Compound; Symmetry; Method; Result
RbHgFe2Cl8; C2/m, no. 12; r2SCAN+U+rVV10 shifted to the HSE06 gap; "calculated absorption onset relative to the band gap 0.50 eV; direct optical absorption onset E_onset at 10 μm⁻¹ 1.57 eV"
CsKWF6; P-31c, no. 163; r2SCAN+U shifted to the HSE06 gap; "calculated absorption onset relative to the band gap 4.05 eV; direct optical absorption onset E_onset at 10 μm⁻¹ 6.47 eV; optical absorption coefficient for vertical transitions at a wavelength of 589 nm 0.00 per μm; photovoltaic efficiency limit of a 0.5 μm film from direct optical transitions 0.2 %"
CaIr2As2; P3221; r2SCAN shifted to the HSE06 gap; "calculated absorption onset relative to the band gap 0.02 eV; direct optical absorption onset E_onset at 10 μm⁻¹ 0.79 eV; optical absorption coefficient for vertical transitions at a wavelength of 589 nm 52 per μm; photovoltaic efficiency limit of a 0.5 μm film from direct optical transitions 21.9 %"
defect stannite ZnGa2Se4; I-42m; r2SCAN shifted to the HSE06 gap; "calculated absorption onset relative to the band gap 0.07 eV; direct optical absorption onset E_onset at 10 μm⁻¹ 3.22 eV; optical absorption coefficient for vertical transitions at a wavelength of 589 nm 0.47 per μm; photovoltaic efficiency limit of a 0.5 μm film from direct optical transitions 18.3 %"